Calculated properties

HSE06-D3(BJ)//r²SCAN+rVV10 with a ωB97M-V cluster correction predicts that the etch step (*O)3Si(NH2) + HCl(g) → (*O)3SiCl + NH3(g) (HCl replacing NH2) on (101)-oriented α-cristobalite SiO<sub>2</sub> with 4.9 single surface silanol groups per square nanometer (1.63 nm² cell) (remark: r2SCAN+rVV10 missed its lab check on barriers; a higher saddle may lie on the way; the saddle covers only a later part of the step) has an activation energy relative to the start of the reaction path of 0.66 eV and a transition state energy E<sub>TS</sub> referenced to the free reactants of -0.07 eV.